DFT results

(010)-oriented B1 Ti1 W1 surface [Cmcm]
functional: the study of adsorption in HSE06 (starting from r2SCAN's structures)
remark: on one of two sides that nearly tie
ΔE_ads(CO) at the HSE06 level: -3.861 eV

(110)-oriented cadmium tin phosphide chalcopyrite surface, slab: large
functional: the study of adsorption in HSE06 (starting from r2SCAN's structures)
ΔE_ads(CO) at the HSE06 level: -0.56 eV

(10-11)-oriented Ba1 Mg2 P2 surface [P-3m1]
functional: the study of adsorption in HSE06 (starting from r2SCAN+rVV10's structures)
ΔE_ads(CO) at the HSE06 level: -0.29 eV

(100)-oriented sodium lanthanum sulfide surface [I4_1/amd]
functional: the study of adsorption in HSE06 (starting from r2SCAN+rVV10's structures)
ΔE_ads(CO) at the HSE06 level: -0.26 eV